Calculated properties

According to hybrid DFT (HSE06), NbNi$_2$ (space group Cmcm) (+1.6% (001) biaxial strain, out-of-plane dimension fixed) (remark: doubtful; without LO-TO splitting) has a highest phonon wavenumber at q = 0 (without LO–TO splitting) of 239 cm^-1.
At the DFT (PBEsol) level, InGa$_3$P$_2$Sb$_2$ (space group P3m1) (biaxial ε$_∥$ = +1.5%, (0001) plane) shows an average volume per atom of 26.2 Å³ per atom.
At the DFT (LDA) level, Pb$_3$STe$_2$ (space group P-3m1) shows an average volume per atom of 29.3 Å³ per atom.
According to hybrid DFT (HSE06), MgZnS2 (space group P-4m2) (-1% biaxial strain in the (001) plane) has a theoretical E$_g$ (direct) of 3.729 eV.
According to AK13, AuVO$_3$ (space group Cm) (remark: doubtful) has an electron effective mass m* of 1.49 m₀.
At the DFT (PBEsol) level, Hg$_6$SSe$_2$Te$_3$ (space group P3m1) (remark: without LO-TO splitting) shows a highest phonon wavenumber at q = 0 (without LO–TO splitting) of 235 cm^-1.
According to DFT (PBEsol), ZrNiGe2 (space group P4/nmm) has an average volume per atom of 15.8 Å³ per atom.
According to DFT (LDA), InZn$_2$ (space group C2/m) (remark: without LO-TO splitting) has a highest phonon wavenumber at q = 0 (without LO–TO splitting) of 145 cm^-1.